DFT (LDA) run on ordered Ge₀.₂₅Si₀.₇₅O₂ (001) surface (space group No. 71), slab thickness = 9.1 Å finished: E_vac − E_CBM = 5.65 eV
DFT-PBE run on titanium(IV) oxide(B), (100) surface, slab thickness = 17.6 Å finished: ionisation energy = 7.45 eV [experiment: TiO2 (anatase, I41/amd): ionisation energy 7.3 eV (valence band maximum relative to vacuum)]